We ran the Bethe-Salpeter equation for an X-ray absorption spectrum (on r2SCAN's bands) on triclinic disilver dimolybdate (element: O, site: O2) (remark: at one of O's 7 sites) and found that its BSE absorption cross-section at the first O K-edge peak is 3.18 Mb.

We ran the Bethe-Salpeter equation for an X-ray absorption spectrum (on r2SCAN's bands) on H-lanthanum orthoborate and found that its BSE absorption cross-section at the first O K-edge peak is 1.71 Mb.

When lanthanum monosilicate in C2/c is calculated with the Bethe-Salpeter equation for an X-ray absorption spectrum (on r2SCAN's bands) (remark: at one of O's 5 sites), the BSE absorption cross-section at the first O K-edge peak is 2.13 Mb.

When RbCuO in I4/mmm is calculated with the Bethe-Salpeter equation for an X-ray absorption spectrum (on r2SCAN's bands), the BSE absorption cross-section at the first O K-edge peak is 2.15 Mb.